Computed values

## cubic Rb2KScH6 (Fm-3m, No. 225), (1 1 0) slab, 9.7 Å thick layer
DFT-PBE results
ionization energy: 4.70 eV

## monoclinic HfSnS4 (P2_1, No. 4), (1 0 0) slab, 18.6 Å thick layer
DFT (r2SCAN) results
ionization energy: 6.72 eV